DFT results

Calculations on the gas-phase protolysis WH2Cp2 + (CH3)3CNH2 → WH((CH3)3CNH)Cp2 + H2 with PBE0-D3(BJ)//ωB97X-D3(BJ) (remark: the same calculation in ωB97M-V missed its lab check on transition metals' reaction enthalpies) yield a heat of reaction ΔH at 298 K of 59.7 kJ mol⁻¹.